First-principles data

When Ge on Si's site next to N on Si's site in diamond cubic Si (space group Fd-3m) (charge 0, C3v symmetry, local vibrational mode: the only one, 2-fold degenerate) is calculated with r²SCAN, the harmonic frequency ω is 654 1/cm, the ω_harm (64-site cell, 1 k-point) is 646 1/cm and the ν̃_harm (¹⁴N → ¹⁵N at the defect's N) is 637 1/cm. When a loss peak (mostly the O-H stretch of weakly hydrogen-bonded OH bonded to Si) in the infrared difference spectrum (after less before, reacting groups only, field normal to the surface, 20 cm-1 line width) of the step O-H* + RuCp2 → O-Ru(C5H5)* + CpH on SiO2(101) (α-cristobalite, 4.9 single silanols/nm²) (1.6 nm² cell) is calculated with r2SCAN+rVV10 (remark: such values missed their lab check in r2SCAN+rVV10; the product may have lower forms), the harmonic frequency ω is 3697 1/cm.